At the DFT-r2SCAN level, a Ga atom (bonded to 4 O and 1 H; to 4 O without the defect; 1.88 Å from the defect) at interstitial H (charge -1; as H on metal; nearest metals In at 1.8 Å, Ga at 1.9 Å, Ga at 2.5 Å, Ga at 2.8 Å and In at 3.8 Å) in a-InGaZnO4 cooled at a rate of 3 × 10¹² K/s (remark: not checked against measurements; a learned potential made the glass; usually not the lowest form at this charge; includes a lasting rearrangement of the glass; without the cell's charged background, about 0.2 eV higher per unit of positive charge; with the core hole its sign may differ) shows an initial-state chemical shift of the Ga 1s binding energy from its mean in the defect-free film of 0.29 eV and a change in the atom's initial-state Ga 1s binding energy on introducing the defect of -0.28 eV.

According to DFT-r2SCAN, a Ga atom (bonded to 5 O; to 4 O without the defect; 3.79 Å from the defect) at interstitial H (charge -1; as a hydroxyl; nearest metals Ga at 2.4 Å, Ga at 2.6 Å, Ga at 2.7 Å, Ga at 2.8 Å and Ga at 2.9 Å) in a-Ga2O3 (remark: not checked against measurements; a learned potential made the glass; metals trap two of the electrons, and in HSE06 such forms are almost never as stable as charge +1; includes a lasting rearrangement of the glass; without the cell's charged background, about 0.2 eV higher per unit of positive charge; with the core hole its sign may differ) has an initial-state chemical shift of the Ga 1s binding energy from its mean in the defect-free film of -0.19 eV and a change in the atom's initial-state Ga 1s binding energy on introducing the defect of -0.03 eV.

At the DFT-r2SCAN level, a Ga atom (bonded to 4 O; 3.51 Å from the defect) at interstitial H (charge -1; as a hydroxyl; nearest metals Ga at 2.4 Å, Zn at 2.6 Å, In at 2.9 Å, Zn at 3.0 Å and Zn at 3.0 Å) in amorphous indium gallium zinc oxide with an atomic ratio of In:Ga:Zn = 1:3:2 (remark: not checked against measurements; a learned potential made the glass; metals trap two of the electrons, and in HSE06 such forms are almost never as stable as charge +1; includes a lasting rearrangement of the glass; without the cell's charged background, about 0.2 eV higher per unit of positive charge; with the core hole its sign may differ) shows an initial-state chemical shift of the Ga 1s binding energy from its mean in the defect-free film of -0.17 eV and a change in the atom's initial-state Ga 1s binding energy on introducing the defect of 0.04 eV.

At the DFT-r2SCAN level, a Ga atom (bonded to 4 O; 3.31 Å from the defect) at an O vacancy holding two H (charge +2; as one H on metal and a hydroxyl; the missing O was bonded to 4 Ga; nearest metals Ga at 1.8 Å, Ga at 2.0 Å, Ga at 2.2 Å, Ga at 2.2 Å and Ga at 3.3 Å) in In-Ga-O in the amorphous phase (In:Ga at. ratio 1:2) (remark: not checked against measurements; a learned potential made the glass; without the cell's charged background, about 0.2 eV higher per unit of positive charge; with the core hole its sign may differ) shows an initial-state chemical shift of the Ga 1s binding energy from its mean in the defect-free film of -0.15 eV and a change in the atom's initial-state Ga 1s binding energy on introducing the defect of -0.19 eV.

According to DFT-r2SCAN, a Ga atom (bonded to 4 O; 2.21 Å from the defect) at interstitial H (charge -1; as H on metal; nearest metals Ga at 1.7 Å, Ga at 2.2 Å, In at 2.3 Å, In at 2.9 Å and Ga at 3.1 Å) in In-Ga-O in the amorphous phase (In:Ga at. ratio 1:1) (remark: not checked against measurements; a learned potential made the glass; usually not the lowest form at this charge; includes a lasting rearrangement of the glass; without the cell's charged background, about 0.2 eV higher per unit of positive charge; with the core hole its sign may differ) has an initial-state chemical shift of the Ga 1s binding energy from its mean in the defect-free film of -0.13 eV and a change in the atom's initial-state Ga 1s binding energy on introducing the defect of 0.05 eV.

According to DFT-r2SCAN, a Ga atom (bonded to 4 O; 3.08 Å from the defect) at interstitial H (charge +1; as a hydroxyl; nearest metals Ga at 2.5 Å, Ga at 2.5 Å, Ga at 2.7 Å, Ga at 2.8 Å and Ga at 3.1 Å) in In-Ga-O in the amorphous phase (In:Ga at. ratio 1:5) (remark: not checked against measurements; a learned potential made the glass; without the cell's charged background, about 0.2 eV higher per unit of positive charge; with the core hole its sign may differ) has an initial-state chemical shift of the Ga 1s binding energy from its mean in the defect-free film of 0.08 eV and a change in the atom's initial-state Ga 1s binding energy on introducing the defect of 0.08 eV.